First-principles data

crystal; space group; method; remark; ΔHf [eV atom⁻¹]
Ag2Cu7; P-31m, No. 162; PBEsol; -; 0.09
WTiSiC3; P3m1, No. 156; PBEsol; -; 0.14
Co3CuNi; Cm; r2SCAN+rVV10; -; 0.06
Sn2PtSe4S2; C2/m, No. 12; r2SCAN+D3(BJ); -; -0.47
ordered Hf0.75Zr0.25Cl2; Cm, No. 8; optB88-vdW; doubtful: it includes the strain energy of another functional's geometry; -1.82
ordered In0.5Ga0.5As0.25Sb0.75; Amm2, No. 38; PET-MAD-S 1.6+D3(BJ) (machine-learned potential); -; -0.22
ordered NaInAs0.75P0.25; P1, No. 1; PBEsol; -; -0.32
Au3Sn2; Fdd2, No. 43; PET-OMat-S (machine-learned potential); -; -0.13